Simulation summary

argutite (GeO$_2$), $\mathrm{Y_{Ge}}$, charge +1, spin 1, about C2v symmetry, nucleus: O with 3 Ge at 1.87 to 1.92 Å, 2.55 Å from the atom with the most spin, mean of 4 alike by DD-PBE0 on HSE06 geometries => isotropic hyperfine interaction with the oxygen-17 nucleus -1.52 MHz, ¹⁷O dipolar hyperfine coupling T (A∥ = a$_{iso}$ + 2T) -2.88 MHz, eQV_zz/h at the ¹⁷O nucleus 7.55 MHz, local spin population from Voronoi analysis 0.028 electrons
alpha-quartz O$_2$Si, $\mathrm{Ga_{Si}}$-$\mathrm{Na_{i}}$, charge +1, spin 1/2, about C1 symmetry, nucleus: O with 2 Si at 1.60 to 1.63 Å, 2.54 Å from the atom with the most spin by HSE06 (remark: HSE06, which gave the structure, may spread the hole too far) => isotropic hyperfine interaction with the oxygen-17 nucleus -12.7 MHz, ¹⁷O dipolar hyperfine coupling T (A∥ = a$_{iso}$ + 2T) -12.3 MHz, eQV_zz/h at the ¹⁷O nucleus -4.99 MHz, asymmetry parameter η 0.26, local spin population from Voronoi analysis 0.066 electrons, net s-electron spin within the atom's projector augmented-wave sphere 0.002 electrons
β-Ga2O3 [C2/m], Ag on Ga's site, charge +1, spin 1/2, on the Ga site with 6 O at a mean 2.00 Å, about C1 symmetry, nucleus: O with 3 Ga at 1.87 to 2.04 Å and 1 Ag at 2.22 Å, 4.36 Å from the atom with the most spin by r²SCAN on HSE06 geometries (remark: in a test radical the isotropic part was over 25% off the all-electron value) => isotropic hyperfine interaction with the oxygen-17 nucleus -56.8 MHz, ¹⁷O dipolar hyperfine coupling T (A∥ = a$_{iso}$ + 2T) -30.1 MHz
ferroelectric orthorhombic HfO$_2$, $\mathrm{Y_{Hf}}$-$\mathrm{Zr_{Hf}}$, charge 0, spin 1/2, about C1 symmetry, nucleus: O with 3 Hf at 2.13 to 2.25 Å and 1 O at 2.35 Å, with the most spin by r²SCAN on HSE06 geometries (remark: the electron may be partly the host's own; in a test radical the isotropic part was over 25% off the all-electron value) => isotropic hyperfine interaction with the oxygen-17 nucleus -76.4 MHz, ¹⁷O dipolar hyperfine coupling T (A∥ = a$_{iso}$ + 2T) -82.4 MHz